Crystal, Case, Method, Remark, Mean length of the stretching bonds [Å]
Si(110) covered with hydrogen except at the reacting site, "band of the symmetric Si-H stretch of SiH3 bonded to Si (one mode per cell) at the reacting site before the step Si2H5* → SiH* + SiH4(g) (at two bonded surface atoms (Si-Si2H5 and Si-H)), 1.3 nm² cell", rev-vdW-DF2, -, 1.496
amorphous SiO2 surface carrying 4.1 × 10¹⁴ OH/cm², "band of the Si-O stretch of OH bonded to Si (mixed with the motion of the slab's own bonds; the higher in wavenumber of 2 such; one mode per cell) at the reacting site before the step O-H* + SiPh(OMe)3 → O-SiPh(OMe)2* + MeOH, 1.5 nm² cell", rev-vdW-DF2, "one small patch, and a learned potential made the glass", 1.634